Computed values

With HSE, we obtain for trigonal Pb2MgCl6 (space group P-3) a calculated least direct gap of 5.04 eV.

With r²SCAN, we obtain for hexagonal Ta12TlGe3C6Se6 (space group P-62m) a shear modulus of 32 GPa and a Young's modulus of 85 GPa.

Calculations on trigonal TlCu14In7Ga6O28 (space group P-3) (temperature: 300, carriers: electrons, doping: 19) with r²SCAN yield a calculated band gap of the bands used of 1.43 eV.

With r²SCAN, we obtain for tetragonal Ti7Pd11In2 (space group P4/mmm) a volume of 16 Å³ per atom.

Calculations on triclinic Er6PtI10 (space group P-1) (spin polarisation off) with r2SCAN+rVV10 yield a density of 6.63 g/cm³.

With GGA-PBEsol, we obtain for rhombohedral CuBe3AlO5 (space group R3m) a volume of 8 Å³ per atom.

With r²SCAN, we obtain for cubic calcium dihydride (space group Fm-3m) a net moment of 0.0 μB per atom.

With r²SCAN, we obtain for rhombohedral K2Au3Te3 (space group R32) a volume of 36 Å³ per atom.

Calculations on CoCu4Ge (space group P21/m) with r²SCAN yield a bulk modulus of 141 GPa.

Calculations on trigonal Ca4AgTe5 (space group P3m1) with r²SCAN yield a density of 4.64 g/cm³, a cohesive energy of 3.72 eV/atom and a states at Fermi level of 0.431 per eV per atom.

Calculations on orthorhombic CrSeS(001) surface (space group Imma) with r²SCAN yield a surface energy of 0.3 J/m².

Calculations on Ti3WSb2O12 (space group R-3c) with HSE yield a calculated band gap of 4.0 eV.

Calculations on the (100) surface of La4Si4O13 (space group P-1) with r²SCAN yield an ionization potential of 6.1 eV.

With r²SCAN, we obtain for orthorhombic Sc3SiB5 (space group Imma) a density of 3.65 g/cm³, a cohesive energy of 6.09 eV/atom and a states at Fermi level of 0.284 per eV per atom.

With rev-vdW-DF2, we obtain for rhombohedral InSb3O6(PO4)2 (space group R-3m) an energy of formation of -1.7 eV per atom.

Calculations on V2S3 (space group P21/m) with r2SCAN+rVV10 yield a net moment of 0.0 μB per atom.

With r2SCAN+rVV10, we obtain for orthorhombic Pt2Cu(101) surface (space group Pnma) a surface energy of 2.1 J/m².

Calculations on tetragonal V6CN (space group P42nm) with r²SCAN yield a volume of 12 Å³ per atom.

With r²SCAN, we obtain for triclinic Ba3Nb32VO56 (space group P1) (remark: the magnetic order is undecided) a largest atomic moment of 1.83 μB and a magnetisation of 0.03 T.

With a hydrogen-like model (on r2SCAN's band mass), we obtain for In on Cd's site in LiCu4Cd10Ga5S20 (space group P2) (remark: a hydrogen-like estimate) a dopant donor level below the conduction-band bottom of 0.03 eV and a defect's deepest level, from the nearer band edge of 0.03 eV.

Calculations on Ni24Ru3OsZn4 (space group P4/mmm) with r²SCAN yield a volume of 11 Å³ per atom.

Calculations on cubic Co2BeAl (space group Fm-3m) with r²SCAN yield a shear modulus of 132 GPa and a Young's modulus of 325 GPa.

Calculations on orthorhombic W3Ni4Pd5 (space group Pmmm) with r²SCAN yield a volume of 14 Å³ per atom.

Calculations on monoclinic ordered Mg0.8Cd0.2Te (space group Cm) with HSE06+D3 yield a calculated band gap of 3.1 eV.